First-principles data

We ran r2SCAN+U on La2CoMnO6 in P21/c and found that its b-axis electron effective mass is 1.2 m_0, its electron effective mass in a direction tilted 5 degrees from the a axis is 1.4 m_0 and its electron effective mass in a direction tilted 5 degrees from the perpendicular to the ab plane is 1.8 m_0.